Calculated properties

When Ta incorporated on the Te sublattice (Ta_Te) in TeO3 (R-3c) (dopant: Ta, 25%) is calculated with r2SCAN meta-GGA, the lattice parameter a is 5.042 Å, the c-axis length is 13.29 Å, the average distance from the dopant site to its 6 nearest neighbors is 1.961 Å and the atomic volume change ΔΩ/Ω_0 is 5.710 %. We ran r2SCAN meta-GGA on Y2AuZn intermetallic (P4/mmm) and found that its lattice parameter a is 3.595 Å and its c-axis length is 7.047 Å. When Pb incorporated on the Al sublattice (Pb_Al) in ordered Hf3In0.5Al0.5 (P4/mmm) (on 1 of 4 sublattice sites) is calculated with r2SCAN meta-GGA, the lattice parameter a is 4.384 Å, the c-axis length is 8.760 Å, the average distance from the dopant site to its 12 nearest neighbors is 3.124 Å and the atomic volume change ΔΩ/Ω_0 is 1.126 %. We ran r2SCAN meta-GGA on PbSn5Se6 (C2/m) and found that its lattice parameter a is 7.401 Å, its b-axis lattice constant is 12.81 Å and its c-axis length is 7.402 Å. When P incorporated on the O sublattice (P_O) (next to 2 Ru) in barium zirconium ruthenium oxide Ba3ZrRu2O9 (P63/mmc) (on 1 of 18 sublattice sites) is calculated with r2SCAN meta-GGA, the lattice parameter a is 5.850 Å, the c-axis length is 14.53 Å, the average distance from the dopant site to its 2 nearest neighbors is 2.228 Å and the atomic volume change ΔΩ/Ω_0 is 3.406 %. When a (100) film of BaPdSn3 (about 10 Å thick) is calculated with DFT (PBEsol), the lattice parameter a is 4.878 Å, the b-axis lattice constant is 11.12 Å, the mean NN distance is 2.831 Å and the out-of-plane distance between the outermost atoms is 7.562 Å. We ran r2SCAN meta-GGA on Ba4BiTeO (P21/m) and found that its lattice parameter a is 7.379 Å, its b-axis lattice constant is 7.313 Å and its c-axis length is 10.30 Å. We ran r2SCAN meta-GGA on Sb substituting for Te (next to 3 Bi) in a sheet of ScGeBiTe4 (1 in 16) and found that its lattice parameter a is 4.248 Å, its out-of-plane distance between the outermost atoms is 10.89 Å, its average distance from the dopant site to its 3 nearest neighbors is 2.965 Å and its change in the in-plane area per atom is -0.963 %.